* decomposition of surface-bound CCHCHO to surface-bound CHCHC and oxygen adatom on Ir(111): harmonic transition-state theory on r2SCAN+rVV10//rev-vdW-DF2 (remark: the same calculation in rev-vdW-DF2 missed its lab check on barriers) log10 k<sub>f</sub>(200 °C) in s⁻¹ -3.7, log10 k<sub>f</sub>(300 °C) in s⁻¹ -0.8, log10 k<sub>f</sub>(400 °C) in s⁻¹ 1.2, common logarithm of the rate constant of the back reaction in s⁻¹ per site, at 300 °C and unit coverages 0.9
* cyclo[C(CCH)CHCHCHCHCH]* + * → cyclo[C(CCH)CCHCHCHCH]* + H* over Mo(110): harmonic transition-state theory on RPBE//rev-vdW-DF2 log10 k<sub>f</sub>(200 °C) in s⁻¹ 3.2, log10 k<sub>f</sub>(300 °C) in s⁻¹ 4.9, log10 k<sub>f</sub>(400 °C) in s⁻¹ 6.2, common logarithm of the rate constant of the back reaction in s⁻¹ per site, at 300 °C and unit coverages 5.7, log10 of the reactive sticking probability at 300 °C 0.0
* decomposition of surface-bound PH<sub>2</sub> to surface-bound PH and hydrogen adatom on Rh(111): harmonic transition-state theory on rev-vdW-DF2 (remark: this method missed its lab check on barriers; the saddle is mainly another motion than the bond's breaking) log10 k<sub>f</sub>(200 °C) in s⁻¹ 12.2, log10 k<sub>f</sub>(300 °C) in s⁻¹ 12.3, log10 k<sub>f</sub>(400 °C) in s⁻¹ 12.4, common logarithm of the rate constant of the back reaction in s⁻¹ per site, at 300 °C and unit coverages 6.1
* reaction Ru(EtCp)2* → Ru(cyclo[C(CHCH3)CHCHCHCH])(EtCp)* + H* on Ru(0001) precovered with 7.5 O per nm², simulation cell of 1.59 nm² in the surface plane: harmonic transition-state theory on RPBE//rev-vdW-DF2 (remark: the barrier may be too high, as the path starts above the reactants' lowest state; may be too fast, as any rise to the separated fragments isn't counted; the reactant is unbound in this method, so this means little) log10 k<sub>f</sub>(200 °C) in s⁻¹ 3.4, log10 k<sub>f</sub>(300 °C) in s⁻¹ 5.1, log10 k<sub>f</sub>(400 °C) in s⁻¹ 6.3